Relaxed structures from a DFT study of B on Al's site next to Mg on Al's site in AlN (P63mc)

They can include metastable forms, forms that only their symmetry keeps from distorting, and reference structures, such as a clean host or a free molecule. Many lattices were held, and may come from another functional. Learned potentials proposed many of the starting structures, and made any amorphous part.

A supercell with the defect (34 Al, 1 B, 1 Mg and 36 N atoms, net moment 1 μB), relaxed in r2SCAN:
72
Lattice="-7.7678 -2.6908 -4.9789 7.7678 2.6908 -4.9789 4.6607 -8.0725 4.9789" pbc="T T T"
N -1.562 -0.91 -8.05
N 1.58 -0.874 -8.043
Al 0.022 -1.786 -7.471
N 4.648 -4.496 -5.579
N 1.595 -4.444 -5.564
N -3.111 -1.82 -5.604
N 0.014 -1.781 -5.566
N -1.555 -4.478 -5.501
N 3.232 -1.625 -5.488
N 4.581 0.701 -5.484
Al 1.561 -6.261 -4.983
Al 4.631 -6.298 -4.974
Al -3.091 -3.6 -4.974
Al 0.001 -3.588 -4.998
Al 3.154 -3.535 -4.962
Al -1.568 -0.915 -4.976
Al 1.521 -0.854 -4.96
Al 6.187 1.728 -4.953
B 4.192 -0.628 -4.798
N 4.461 -0.786 -3.361
N -1.548 -6.301 -3.096
N 1.554 -6.273 -3.082
N 4.633 -6.303 -3.078
N 7.791 -6.304 -3.063
N -4.631 -6.237 -3.055
N 6.206 -3.723 -3.112
N -3.091 -3.597 -3.078
N 0.024 -3.578 -3.091
N 3.117 -3.574 -3.08
N -1.592 -0.922 -3.056
N 1.507 -0.88 -3.073
N 7.875 -0.824 -3.113
Al -1.532 -4.499 -2.568
Mg 6.173 -1.773 -2.597
Al -3.102 -7.174 -2.493
Al 0 -7.164 -2.491
Al 3.093 -7.188 -2.482
Al 6.206 -7.158 -2.49
Al 1.566 -4.479 -2.498
Al 4.661 -4.505 -2.488
Al 7.767 -4.492 -2.499
Al -4.626 -4.441 -2.46
Al -3.126 -1.851 -2.453
Al -0.021 -1.8 -2.487
Al 3.066 -1.783 -2.525
Al 9.337 -1.765 -2.491
Al 4.632 0.917 -2.525
N -1.317 -4.629 -0.673
N -1.563 -9.859 -0.578
N 0.025 -7.2 -0.597
N 3.098 -7.192 -0.579
N 6.189 -7.151 -0.587
N 1.594 -4.485 -0.6
N 4.657 -4.487 -0.585
N 7.788 -4.49 -0.596
N 10.845 -4.539 -0.583
N -0.009 -1.788 -0.593
N 3.113 -1.774 -0.621
Al 0.01 -8.99 0.008
Al -1.549 -6.371 0.028
Al 1.556 -6.275 0.007
Al 4.635 -6.271 0.009
Al 7.723 -6.26 0.017
Al 0.076 -3.559 0.026
Al 3.128 -3.564 0.008
Al 6.219 -3.578 -0.024
Al 1.555 -0.889 0.006
N 1.555 -6.264 1.905
N 4.636 -6.282 1.909
N 7.737 -6.255 1.902
Al 3.086 -7.19 2.495
Al 6.192 -7.163 2.504

A supercell with the defect (34 Al, 1 B, 1 Mg and 36 N atoms, net moment 1 μB), relaxed in HSE06:
72
Lattice="-7.7678 -2.6908 -4.9789 7.7678 2.6908 -4.9789 4.6607 -8.0725 4.9789" pbc="T T T"
N -1.563 -0.911 -8.049
N 1.58 -0.874 -8.043
Al 0.022 -1.786 -7.471
N 4.647 -4.495 -5.579
N 1.596 -4.443 -5.564
N -3.11 -1.821 -5.604
N 0.014 -1.78 -5.566
N -1.555 -4.478 -5.498
N 3.234 -1.621 -5.486
N 4.579 0.697 -5.482
Al 1.561 -6.261 -4.983
Al 4.63 -6.299 -4.974
Al -3.092 -3.6 -4.973
Al 0.002 -3.587 -4.998
Al 3.154 -3.533 -4.962
Al -1.568 -0.916 -4.976
Al 1.52 -0.852 -4.96
Al 6.185 1.727 -4.952
B 4.185 -0.624 -4.798
N 4.458 -0.785 -3.364
N -1.547 -6.302 -3.096
N 1.555 -6.272 -3.082
N 4.632 -6.303 -3.078
N 7.791 -6.305 -3.063
N -4.631 -6.235 -3.055
N 6.206 -3.724 -3.112
N -3.09 -3.598 -3.078
N 0.025 -3.578 -3.091
N 3.118 -3.573 -3.08
N -1.594 -0.923 -3.055
N 1.505 -0.88 -3.073
N 7.875 -0.824 -3.113
Al -1.53 -4.501 -2.577
Mg 6.172 -1.772 -2.595
Al -3.102 -7.174 -2.494
Al 0 -7.165 -2.49
Al 3.092 -7.189 -2.482
Al 6.206 -7.157 -2.491
Al 1.568 -4.478 -2.498
Al 4.661 -4.505 -2.488
Al 7.768 -4.493 -2.5
Al -4.627 -4.44 -2.458
Al -3.127 -1.852 -2.451
Al -0.022 -1.8 -2.487
Al 3.066 -1.781 -2.527
Al 9.338 -1.765 -2.491
Al 4.63 0.916 -2.527
N -1.31 -4.634 -0.677
N -1.564 -9.859 -0.578
N 0.026 -7.202 -0.596
N 3.098 -7.192 -0.579
N 6.189 -7.151 -0.587
N 1.596 -4.485 -0.6
N 4.658 -4.487 -0.585
N 7.788 -4.491 -0.596
N 10.844 -4.54 -0.583
N -0.01 -1.788 -0.593
N 3.113 -1.774 -0.622
Al 0.011 -8.991 0.008
Al -1.547 -6.377 0.028
Al 1.556 -6.275 0.007
Al 4.634 -6.271 0.009
Al 7.722 -6.26 0.017
Al 0.081 -3.557 0.027
Al 3.129 -3.564 0.007
Al 6.219 -3.579 -0.024
Al 1.555 -0.889 0.006
N 1.555 -6.264 1.906
N 4.636 -6.282 1.91
N 7.737 -6.254 1.903
Al 3.085 -7.19 2.495
Al 6.192 -7.162 2.504

A supercell with the defect (34 Al, 1 B, 1 Mg and 36 N atoms, net moment 1 μB), relaxed in PBEsol:
72
Lattice="-7.7678 -2.6908 -4.9789 7.7678 2.6908 -4.9789 4.6607 -8.0725 4.9789" pbc="T T T"
N -1.561 -0.91 -8.049
N 1.581 -0.874 -8.042
Al 0.022 -1.785 -7.471
N 4.645 -4.498 -5.58
N 1.596 -4.442 -5.563
N -3.11 -1.819 -5.603
N 0.016 -1.78 -5.565
N -1.556 -4.477 -5.509
N 3.242 -1.627 -5.49
N 4.588 0.693 -5.486
Al 1.562 -6.259 -4.983
Al 4.63 -6.298 -4.975
Al -3.091 -3.6 -4.973
Al -0.001 -3.589 -5
Al 3.154 -3.532 -4.965
Al -1.566 -0.915 -4.975
Al 1.528 -0.855 -4.962
Al 6.185 1.726 -4.956
B 4.21 -0.639 -4.811
N 4.465 -0.789 -3.366
N -1.549 -6.3 -3.096
N 1.555 -6.272 -3.082
N 4.632 -6.304 -3.077
N 7.793 -6.303 -3.062
N -4.632 -6.237 -3.054
N 6.205 -3.723 -3.108
N -3.092 -3.597 -3.08
N 0.021 -3.579 -3.09
N 3.117 -3.576 -3.08
N -1.592 -0.922 -3.056
N 1.511 -0.881 -3.073
N 7.873 -0.824 -3.111
Al -1.535 -4.498 -2.552
Mg 6.171 -1.772 -2.602
Al -3.102 -7.175 -2.495
Al 0 -7.162 -2.492
Al 3.092 -7.189 -2.482
Al 6.207 -7.156 -2.492
Al 1.564 -4.479 -2.499
Al 4.659 -4.506 -2.488
Al 7.768 -4.491 -2.499
Al -4.627 -4.443 -2.459
Al -3.123 -1.851 -2.451
Al -0.02 -1.8 -2.488
Al 3.07 -1.785 -2.525
Al 9.336 -1.765 -2.491
Al 4.636 0.913 -2.525
N -1.346 -4.615 -0.66
N -1.563 -9.859 -0.576
N 0.023 -7.197 -0.596
N 3.097 -7.192 -0.578
N 6.193 -7.152 -0.588
N 1.59 -4.484 -0.6
N 4.654 -4.488 -0.583
N 7.789 -4.491 -0.594
N 10.844 -4.541 -0.582
N -0.009 -1.786 -0.594
N 3.113 -1.773 -0.621
Al 0.008 -8.989 0.01
Al -1.556 -6.358 0.025
Al 1.555 -6.272 0.008
Al 4.636 -6.273 0.009
Al 7.729 -6.264 0.015
Al 0.06 -3.562 0.023
Al 3.125 -3.562 0.01
Al 6.218 -3.577 -0.026
Al 1.554 -0.891 0.006
N 1.556 -6.263 1.907
N 4.638 -6.284 1.91
N 7.741 -6.257 1.903
Al 3.086 -7.19 2.495
Al 6.195 -7.164 2.504

A supercell with the defect (34 Al, 1 B, 1 Mg and 36 N atoms, net moment 1 μB), relaxed in RPBE:
72
Lattice="-7.7678 -2.6908 -4.9789 7.7678 2.6908 -4.9789 4.6607 -8.0725 4.9789" pbc="T T T"
N -1.561 -0.911 -8.049
N 1.581 -0.874 -8.042
Al 0.022 -1.785 -7.471
N 4.645 -4.498 -5.58
N 1.596 -4.442 -5.563
N -3.11 -1.82 -5.604
N 0.016 -1.78 -5.565
N -1.556 -4.478 -5.51
N 3.242 -1.63 -5.491
N 4.591 0.694 -5.487
Al 1.562 -6.259 -4.983
Al 4.63 -6.298 -4.975
Al -3.091 -3.6 -4.973
Al -0.001 -3.589 -5
Al 3.153 -3.533 -4.965
Al -1.566 -0.916 -4.975
Al 1.529 -0.856 -4.963
Al 6.185 1.727 -4.956
B 4.208 -0.638 -4.807
N 4.469 -0.792 -3.363
N -1.549 -6.3 -3.095
N 1.555 -6.272 -3.082
N 4.632 -6.304 -3.077
N 7.793 -6.303 -3.062
N -4.633 -6.237 -3.054
N 6.204 -3.721 -3.108
N -3.092 -3.597 -3.08
N 0.021 -3.579 -3.09
N 3.117 -3.575 -3.079
N -1.592 -0.922 -3.056
N 1.511 -0.881 -3.073
N 7.871 -0.825 -3.11
Al -1.536 -4.498 -2.556
Mg 6.169 -1.771 -2.6
Al -3.103 -7.175 -2.495
Al 0 -7.162 -2.492
Al 3.092 -7.189 -2.482
Al 6.208 -7.156 -2.492
Al 1.565 -4.479 -2.499
Al 4.659 -4.506 -2.487
Al 7.768 -4.491 -2.5
Al -4.627 -4.443 -2.459
Al -3.123 -1.851 -2.452
Al -0.02 -1.799 -2.488
Al 3.07 -1.784 -2.525
Al 9.336 -1.765 -2.491
Al 4.635 0.913 -2.525
N -1.348 -4.613 -0.659
N -1.563 -9.859 -0.576
N 0.023 -7.197 -0.596
N 3.097 -7.192 -0.578
N 6.193 -7.152 -0.588
N 1.59 -4.484 -0.6
N 4.654 -4.488 -0.583
N 7.79 -4.491 -0.594
N 10.844 -4.541 -0.583
N -0.009 -1.786 -0.594
N 3.114 -1.773 -0.622
Al 0.009 -8.989 0.009
Al -1.555 -6.361 0.026
Al 1.555 -6.272 0.008
Al 4.636 -6.273 0.009
Al 7.73 -6.264 0.014
Al 0.062 -3.56 0.024
Al 3.125 -3.562 0.009
Al 6.218 -3.577 -0.026
Al 1.555 -0.891 0.006
N 1.555 -6.263 1.907
N 4.637 -6.284 1.91
N 7.741 -6.256 1.903
Al 3.086 -7.19 2.494
Al 6.195 -7.163 2.503
